First-principles data

Crystal; Case; Theory; Remark; Core-level W 4f7/2 binding energy (from the Fermi level, calibrated to one measured line) [eV]; Core-level W 4f7/2 binding-energy shift (relative to the substrate's own line) [eV]
pristine W(110); "surface W atom (bonded to 10 W, and to N of the adsorbate; 0.1 Å above the adsorbate-free surface's top heavy atom) beside intact adsorbed NEt3, adsorption density 0.88 nm⁻²"; RPBE ΔSCF on r²SCAN+rVV10 geometries; its lab check passed, but had no case like this; 31.29; -0.10